Calculated properties

We ran PBEsol on CuPt5Zn2 (space group I4/mmm, tetragonal) and found that its bulk modulus is 231 GPa.

When In7PSb6 (space group I-4m2) is calculated with PET-OMAD-S (machine-learned potential), the bulk modulus is 45 GPa.

We ran PBEsol on AgLiSn2Br6 (space group R3) and found that its bulk modulus is 21 GPa.

When Cd3Al2Te6 (space group R3) is calculated with PBEsol, the bulk modulus is 28 GPa.

When As2GaIn3Sb2 (space group C2/m, monoclinic) is calculated with PBEsol, the bulk modulus is 64 GPa.

When Ba2AgMg (space group Amm2) is calculated with SevenNet-l3i5 (machine-learned potential), the bulk modulus is 8 GPa.

When LaGaCO (space group R-3m) is calculated with PBEsol, the bulk modulus is 133 GPa.

We ran PET-OMAD-S (machine-learned potential) on AlMoNi2 (space group P4/mmm, tetragonal) and found that its bulk modulus is 204 GPa.